When GaNbZrC (P3m1) is calculated with r²SCAN+rVV10, the density of states N(E) averaged over approximately E$_{F}$ ± 0.4 eV is 0.328 states/eV per atom.
When GaAlSr$_{6}$O$_{2}$ (P4/mmm) (P4/mmm ordered phase, 33% dissimilar pairs) is calculated with HISS, the density of states N(E) averaged over approximately E$_{F}$ ± 0.4 eV is 0.572 states/eV per atom.
When dimanganese boride (Fddd) is calculated with WC, the density of states N(E) averaged over approximately E$_{F}$ ± 0.4 eV is 0.976 states/eV per atom.
When Nb4Rh4As3P (Pm) is calculated with WC, the density of states N(E) averaged over approximately E$_{F}$ ± 0.4 eV is 0.646 states/eV per atom.